Calculated properties

According to MACE-MPA-0 (machine-learned potential), Cu2PdFe (space group P4mm, no. 99) (uniaxial strain ε = -2% along [100]) (remark: without LO-TO splitting) has a highest phonon wavenumber at q = 0 (without LO–TO splitting) of 230 cm⁻¹.
At the WC level, HgSbOSe (space group C2) shows a me* of 0.25 m_0.